Simulation summary

* amorphous InGaZnO4 with a low mass density of 5.53 g cm⁻³, Ga atom (neighbours O at 1.84, 1.89, 2.03 and 2.09 Å; H at 1.62 Å; nearest metal Zn at 2.80 Å; 1.62 Å from the defect) at interstitial H (charge -1; as H on metal; nearest metals Ga at 1.6 Å, Zn at 2.0 Å, Ga at 2.6 Å, Zn at 3.1 Å and In at 3.2 Å): r²SCAN ΔSCF (remark: not checked against measurements; a learned potential made the glass; usually not the lowest form at this charge; without the cell's charged background, about 0.2 eV higher per unit of positive charge) core-level Ga 2p binding-energy shift (relative to its element's mean in the defect-free film) -0.30 eV